When monoclinic Cu3Pd4Ge2 (space group C2/m) is calculated with r²SCAN, the distance between the nearest copper and germanium atoms is 2.49 Å, the distance between the nearest palladium and germanium atoms is 2.55 Å and the distance between the nearest palladium and copper atoms is 2.58 Å.